{"formula": "NaNiAsO4", "sg": "R-3", "xc": "PBE+U", "total magnetic moment per atom [μB per atom]": 0.00}
{"formula": "Mo2 Re1 Se8 W1", "sg": "Pmm2, orthorhombic", "case": "in the WMo2ReS8 lattice", "xc": "rev-vdW-DF2", "density of states within about 0.4 eV of the Fermi energy [states/eV per atom]": 0.224}
{"formula": "vacancy-ordered double perovskite Cs2SnCl6", "sg": "Fm-3m", "case": "-0.75% biaxial strain in the (001) plane", "measured": "unstrained Cs2SnCl6 (vacancy-ordered double perovskite, Fm-3m): band gap 3.9 eV", "xc": "HSE06@PBE", "calculated direct band gap [eV]": 3.987}
{"formula": "Al1 Co1 Cu2", "sg": "P-3m1, trigonal", "case": "uniaxial [0001] strain of -0.75%", "xc": "GGA-PBE", "total magnetic moment per atom [μB per atom]": 0.00}
{"formula": "CuInTe2", "sg": "I-42d", "case": "+2.25% biaxial strain in the (110) plane", "xc": "GGA-PBE", "strain-induced change in total energy [meV/atom]": 7.506, "mean in-plane stress σ∥ (positive = tensile) [GPa]": 1.724}
{"formula": "Cd1 Cu3 O8 Si1 Sn1", "sg": "R3m, rhombohedral", "case": "(0001)-plane biaxial strain: -1%", "xc": "GGA-PBEsol", "remark": "doubtful: the gap is so narrow that the bands may be inverted", "conduction-band effective mass [m_e]": 1.68}
{"formula": "Co2 Cu1 O4", "sg": "Fd-3m, cubic", "xc": "DFT-LDA", "remark": "doubtful: it includes the strain energy of another functional's geometry", "E_form [eV/atom]": -1.28}
{"formula": "O6 Pb2 Sn1 Ti1", "sg": "P4mm, tetragonal", "case": "uniaxial [110] strain of -2%", "xc": "rVV10", "calculated direct band gap [eV]": 2.251}
{"formula": "In1 P1", "sg": "R-3m, rhombohedral", "measured": "In1 P1 (cubic (-43m), F-43m): band gap 1.35 eV", "xc": "SCAN", "calculated E_gap [eV]": 0.71}
{"formula": "Bi1 O6 Pb2 Sc1", "sg": "Pmm2, orthorhombic", "xc": "MACE-MPA-0+D3(BJ) (machine-learned potential)", "remark": "without LO-TO splitting", "ω_max(Γ) [cm⁻¹]": 616}
{"formula": "Ag3 Au2 Cu1 Sn2", "sg": "Amm2, orthorhombic", "xc": "GGA-PBE", "calculated E_gap [eV]": 0.00}
{"formula": "LiFeO2", "sg": "R3m", "measured": "LiFeO2 (tetragonal, I41/amd): ordered moment 4.5 μB (for Fe, 77 K)", "xc": "GGA-PBEsol", "remark": "not the ground state", "density of states within about 0.2 eV of the Fermi energy [states/eV per atom]": 0.744, "mean Fermi velocity ⟨vF⟩ [10⁵ m/s]": 1.430, "spin polarization ratio near the Fermi energy [%]": 14.28, "maximum spin magnetic moment on a single atom [μB]": 3.806}
{"formula": "Co2 Sn2 Th1", "sg": "P4/nmm, tetragonal", "case": "ferromagnetically ordered", "xc": "GGA-PBEsol", "E_form [eV/atom]": -0.38}
{"formula": "Cu2Al2S3Se", "sg": "C2", "xc": "PET-OMAD-S+D3(BJ) (machine-learned potential)", "VRH shear modulus G [GPa]": 30.42, "polycrystalline Young's modulus (Hill) [GPa]": 82.01}
{"formula": "W4Ag3", "sg": "Fmm2", "xc": "r²SCAN", "maximum first-shell Ag–neighbour separation r_max [Å]": 3.269}
{"formula": "Ba2RuNbO6", "sg": "P4/mmm", "case": "+3% biaxial strain in the (001) plane, other dimensions held", "xc": "GGA-PBE", "mean nearest-neighbour distance [Å]": 2.210, "shortest O nearest-neighbour distance [Å]": 1.961, "maximum first-shell O–neighbour separation r_max [Å]": 2.112}
{"formula": "α-FeSO4", "case": "spin polarisation off", "xc": "LAK", "remark": "doubtful: it includes the strain energy of another functional's geometry", "energy relative to the ferromagnetically initialized state [meV per Fe atom]": 1596}
{"formula": "Ba2TiSnO6", "sg": "P4/mmm", "case": "+3% uniaxial strain along [001]", "xc": "GGA-PBE", "mean lateral strain ε_lat [%]": -0.719}
{"formula": "O4 Si1 Ti1", "sg": "P63mc, hexagonal", "case": "in the SnSiO4 lattice", "xc": "PBE0+D3(BJ)-ATM", "calculated direct band gap [eV]": 6.086}
{"formula": "Ba1 Mo1 S3", "sg": "P63/mmc, hexagonal", "xc": "PET-OMat-S (machine-learned potential)", "compression modulus [GPa]": 49}
{"formula": "Ir1 O8 Ru3", "sg": "Cmmm, orthorhombic", "xc": "WC", "density of states within about 0.4 eV of the Fermi energy [states/eV per atom]": 0.550}
{"formula": "rock-salt ScN", "measured": "a = 4.502 Å (rocksalt), density 4.21 g/cm³ (B1)", "xc": "r²SCAN", "a-axis length [Å]": 4.510, "mass per unit volume [g cm⁻³]": 4.270, "mean nearest-neighbour distance [Å]": 2.255}
{"formula": "ordered Mg0.5Zn0.5Sc2Se4", "sg": "F-43m, cubic", "xc": "PBE0", "calculated E_gap [eV]": 2.15}
{"formula": "ordered La4N2Te1.5Se1.5", "sg": "Pm, monoclinic", "xc": "revPBE", "hole eff. mass (directional harmonic avg.) [m_e]": 0.837}
{"formula": "ordered HgS0.5Se0.25Te0.25", "sg": "P1, triclinic", "case": "54% unlike-species pairs, Cm ordering", "xc": "GGA-PBEsol", "ΔE relative to the Cm ordered structure (46% unlike pairs) [meV/atom]": -8.828}
{"formula": "O4 Ru1", "sg": "C2/c, monoclinic", "case": "uniaxial [001] strain of -1.6%", "xc": "PET-OMAD-S+D3(BJ) (machine-learned potential)", "strain-induced change in total energy [meV/atom]": 0.153, "σ (uniaxial, tension positive) [GPa]": -0.225}
{"formula": "Ni1 S3 Sb1", "sg": "C2/m, monoclinic", "case": "under an applied pressure of 4.5 GPa", "xc": "DFT-LDA", "V/N [Å3/atom]": 17.3}
{"formula": "γ-CuBr", "sg": "F-43m, cubic", "case": "(001)-plane biaxial strain: +2%", "xc": "GGA-PBEsol", "strain-induced change in total energy [meV/atom]": 1.821, "mean in-plane stress σ∥ (positive = tensile) [GPa]": 0.690}
{"formula": "Co2 Fe3 Ni1", "sg": "P-3m1, trigonal", "case": "(0001)-plane biaxial strain: +2.25%", "xc": "PET-OMat-S (machine-learned potential)", "strain-induced change in total energy [meV/atom]": 12.85, "mean in-plane stress σ∥ (positive = tensile) [GPa]": 7.779}
{"formula": "Al1 C1 Hf2", "sg": "Imm2, orthorhombic", "measured": "Al1 C1 Hf2 (P63/mmc): density 9.94 g/cm³ (theoretical density from lattice parameters)", "xc": "r²SCAN", "mass per unit volume [g cm⁻³]": 10.62, "mean nearest-neighbour distance [Å]": 2.262, "a-axis length [Å]": 3.139, "length of lattice vector b [Å]": 7.791, "c lattice constant [Å]": 5.064, "Al-site bond length averaged over the 2 nearest neighbours [Å]": 2.128}
{"formula": "Al3B3N5P", "sg": "P3m1", "xc": "HSE", "calculated direct band gap [eV]": 0.643}
{"formula": "Ba1 C1 Co2 N1", "sg": "Fmmm, orthorhombic", "case": "(001)-plane biaxial strain: -1.5%", "xc": "DFT-LDA", "density of states within about 0.2 eV of the Fermi energy [states/eV per atom]": 0.542}